Simulation summary

DD-PBE0 on HSE06 geometries gives a defect pair of a Si dopant on a Ge site and a missing O atom in rutile GeO₂ (charge +1, spin 1/2, about C2v symmetry, nucleus: O with 3 Ge at 1.88 to 1.90 Å, 1.9 Å from the atom with the most spin, mean of 4 alike) (remark: this charge is never the stable one) an isotropic ¹⁷O hyperfine constant A_iso of -47.9 MHz, a ¹⁷O anisotropic HFCC A_aniso (A∥ = A_iso + 2A_aniso) of -5.26 MHz, a ¹⁷O NQCC of 8.01 MHz and a ∫(ρ↑ − ρ↓) dV over the atom's Voronoi cell of 0.040 electrons.